With r2SCAN+rVV10, we obtain for interstitial Pd (Pd_i) in 1T-HfS2 (P-3m1) (remark: this charge state isn't settled) a shortest Pd–S separation, defect charge +2 of 2.53 angstrom.